{"formula": "Al3In3Ga2P2As6", "sg": "Pm", "xc": "r²SCAN", "computed band gap [eV]": 1.29}
{"formula": "monoclinic ScInGaAlS6", "sg": "#8", "xc": "GW (G₀W₀@PBE)", "computed band gap [eV]": 2.75}
{"formula": "SrCaGaTaO6", "sg": "I-4", "xc": "GGA-PBEsol", "computed band gap [eV]": 4.24}
{"formula": "YAlO3", "sg": "R-3c", "case": "(11-20) surface, 8.0 Å film", "xc": "GGA-PBEsol", "computed band gap [eV]": 3.79}
{"formula": "rhombohedral LiSbO3", "sg": "#148", "xc": "HSE", "computed band gap [eV]": 4.84}
{"formula": "trigonal Cd2PI(11-20) slab", "sg": "#156", "case": "10.9 Å film", "xc": "PBE0@PBE", "computed band gap [eV]": 2.43}
{"formula": "monoclinic Au3Cd2(001) slab", "sg": "#12", "case": "9.5 Å film", "xc": "revPBE", "computed band gap [eV]": 0.00}
{"formula": "cubic BaTiO3", "xc": "GLLB-SC", "computed band gap [eV]": 3.64, "measured": "band gap 3.41 eV (thermal gap from high-temperature equilibrium conductivity (above 600 C), conductivity minimum vs PO2)"}
{"formula": "rhombohedral IrNi3(11-20) slab", "sg": "#166", "case": "5.2 Å film", "xc": "optB88-vdW", "computed band gap [eV]": 0.00}
{"formula": "GaSb", "case": "(11-20)-oriented slab, about 8 Å thick, with As for the outermost Sb", "xc": "HSE", "computed band gap [eV]": 1.76}
{"formula": "scheelite-type AgReO4(001) slab", "case": "8.7 Å film", "xc": "GGA-PBEsol", "computed band gap [eV]": 1.83}
{"formula": "trigonal Ag9GaSn2", "sg": "#164", "xc": "GGA-PBEsol", "computed band gap [eV]": 0.00}
{"formula": "rhombohedral BaSrO2", "sg": "#166", "xc": "GGA-PBEsol", "computed band gap [eV]": 2.58}
{"formula": "orthorhombic Hf2SnGeO8", "sg": "#71", "xc": "GGA-PBEsol", "computed band gap [eV]": 1.58}
{"formula": "rock-salt AlP", "xc": "GGA-PBEsol", "computed band gap [eV]": 0.00, "measured": "AlP (zincblende, F-43m): band gap 2.45 eV (298 K, indirect)"}
{"formula": "tetragonal GeSc2Te4", "sg": "#119", "xc": "HSE", "computed band gap [eV]": 0.72}